According to r²SCAN, B2CrW3 [Fmm2, no. 42] (spin polarization neglected) has a density of 14.91 g/cm³, a cohesive energy of 6.85 eV/atom and a states at Fermi level of 0.64 per eV per atom.

According to GGA-PBE, LaPdPb [P-62m] has a density of 9.83 g/cm³, an energy above competing phases of -50 meV/atom, a cohesive energy of 4.39 eV/atom and a states at Fermi level of 0.36 per eV per atom.

According to r²SCAN, GdIn3Pd4 [Im-3m, no. 229] has a density of 10.34 g/cm³, a cohesive energy of 4.08 eV/atom and a states at Fermi level of 0.46 per eV per atom.

At the r²SCAN level, LiSe2Y [R-3m, no. 166] shows a density of 4.55 g/cm³ and an energy above competing phases of -53 meV/atom.

At the r²SCAN level, B4Na2Rh3Ru [C2, no. 5] shows a density of 5.90 g/cm³, a cohesive energy of 5.21 eV/atom and a states at Fermi level of 0.27 per eV per atom.

At the r2SCAN+rVV10 level, As4K4Ra2Sn [Cc, no. 9] shows a density of 4.34 g/cm³, an energy above competing phases of -30 meV/atom and a cohesive energy of 2.89 eV/atom.

At the r2SCAN+rVV10 level, Cl6Cu2Mn [Pnnm, no. 58] shows a density of 3.50 g/cm³, a cohesive energy of 3.24 eV/atom and a states at Fermi level of 0.377 per eV per atom.

According to GGA-PBE, Li2BaPt2 [P-3m1] has a density of 7.61 g/cm³, an energy above competing phases of 251 meV/atom and a cohesive energy of 3.63 eV/atom.